Simulation summary

formula; space group; system; functional; remark; result
manganese(III) sulfide; R-3c; P = 3 GPa; hybrid DFT (HSE06); -; magnetic moment 0.00 μB/atom
Ge4SiC5; Cm; uniaxial strain ε = +1.5% along [010]; DFT (PBEsol); -; volume 11.7 Å³/atom
ReWZr2S8; Pmm2; -; vdW-DF3-opt2; -; volume 19.6 Å³/atom
dolomite-type MgCdC2O6; R-3; -; B1WC; -; calculated band gap 5.33 eV
MnLi2Cl4; I-42m; +1.6% (001) biaxial strain; DFT-LDA; -; volume 21.5 Å³/atom
FeGe2SeTe2; Immm; -; DFT (PBEsol); not the ground state; "density of states within about 0.2 eV of the Fermi level 0.963 states/eV per atom; spin polarisation near the Fermi level -66.89 %; largest spin moment on one atom 2.966 μB"
Ta2TiGe6; C222; ε = +2.4% along [001], all other strain components zero; DFT (PBEsol); -; "density of states within about 0.2 eV of the Fermi level 0.277 states/eV per atom; uniaxial stress, positive in tension 8.590 GPa"
Na3Mg4Y; P4/mmm; -; PBEsol+U; -; density of states within about 0.2 eV of the Fermi level 0.685 states/eV per atom
CdZnPbHgS4; Cm; -; PBEsol+D3(BJ); doubtful; hole mass (harmonic mean over directions) 1.364 m_e
AlInZn3Se6; R3; -; B3LYP; -; "calculated smallest direct gap 2.595 eV; median energy of the optical transitions 6.619 eV"
CrTiNbN3; P3m1; -; DFT (r2SCAN); doubtful: it includes the strain energy of another functional's geometry; formation energy -1.29 eV/atom
Ba2NaO6Br; Fm-3m; -; MACE-MPA-0 (machine-learned potential); -; volume 14.3 Å³/atom